{"compound": "MgHfGa2", "space_group": "P4/mmm", "method": "PET-OMAD-S (machine-learned potential)", "Voigt–Reuss–Hill shear modulus [GPa]": 51.04, "Young's modulus E in the Hill approximation [GPa]": 126.3, "single-crystal elastic constant C11 [GPa]": 130.6, "single-crystal elastic constant C12 [GPa]": 39.02, "single-crystal elastic constant C13 [GPa]": 58.32, "single-crystal elastic constant C33 [GPa]": 159.6}
{"compound": "BaSrCu2Zn2", "space_group": "P-3m1", "method": "r²SCAN+SOC", "calculated bandgap [eV]": 0.00}
{"compound": "Ca2AuSb", "space_group": "Fm-3m", "method": "DFT-r2SCAN", "Voigt–Reuss–Hill shear modulus [GPa]": 28.82, "Young's modulus E in the Hill approximation [GPa]": 72.31, "single-crystal elastic constant C11 [GPa]": 105.6, "single-crystal elastic constant C12 [GPa]": 20.83, "single-crystal elastic constant C44 [GPa]": 22.17}
{"compound": "hexagonal SnAuBa", "space_group": "P-6m2", "method": "DFT-HSE06", "mean atomic volume [Å³ per atom]": 30.6}